{"compound": "ordered Li2TiSi0.5Ge0.5O5", "space_group": "P-4m2, no. 115", "method": "GGA-PBEsol", "remark": "doubtful: the cell and its end members may not have kept one structure", "enthalpy of mixing ΔH_mix from the P4/nmm end members Li2TiGeO5 and Li2TiSiO5 [meV per atom]": 1.750}